Calculated properties

Within r2SCAN, Sn at the Σ5 (310)[001] symmetric tilt grain boundary in fcc Au (substituting on the most compressed Au site, one solute atom per 0.54 nm²) (remark: this method missed its lab check) is found to have an E_seg relative to a substitutional site in bulk Au (negative if bound) of -0.27 eV.